Calculated properties

We ran PBEsol on the (11-20) surface of Co2NiCu in R3m (3.7 Å film) and found that its density of states within about 0.2 eV of the Fermi level is 1.120 states/eV per atom, its spin polarisation near the Fermi level is -70.11 % and its largest spin moment on one atom is 1.908 μB. We ran PBEsol on a slab cut parallel to the (110) plane of HfPd$_2$In (thickness ≈ 10 Å) and found that its density of states within about 0.2 eV of the Fermi level is 0.544 states/eV per atom. When WTi$_2$Si$_2$C$_5$ in R3m, no. 160 is calculated with HSE06 (remark: doubtful: it includes the strain energy of another functional's geometry), the formation energy is 0.01 eV per atom. We ran LDA on the (11-20) face of KTlO$_2$ in R-3m, no. 166 (slab thickness = 6.9 Å) and found that its ionization potential is 4.95 eV. We ran SCAN+rVV10 on the (001) surface of Ba5Sb4 in Cmce (18.0 Å film) (remark: doubtful: it includes the strain energy of another functional's geometry) and found that its surface energy is 0.50 J/m². When Zr substituting for Hf in AlB2-type HfB2 in P6/mmm (1 in 8) is calculated with HSE06, the density of states within about 0.4 eV of the Fermi level is 0.087 states/eV per atom. We ran SevenNet-l3i5 (machine-learned potential) on Mg on the Mn site in AlB2-type MnB$_2$ in P6/mmm, no. 191 (1/8 substitution) and found that its substitution energy is 0.40 eV. We ran HSE06 on As on the Se site (site 1 of 3) in Cs$_2$GeSe$_3$ in C2/m, no. 12 (1/18 substitution) and found that its calculated widest gap near the Fermi level is 1.565 eV, its calculated gap between filled and empty levels is 1.565 eV, its net spin moment of the cell is 1 μB and its largest spin moment on one atom is 0.435 μB.